DFT results

hexagonal Ca6AlN5 (P6_3/mcm); r2SCAN meta-GGA; volume: 17.3 Å³/atom
CaGa4O7 (C2/c); r2SCAN meta-GGA; mean phonon frequency (Ca): 220 cm-1; mean phonon frequency (Ga): 252 cm-1; mean phonon frequency (O): 467 cm-1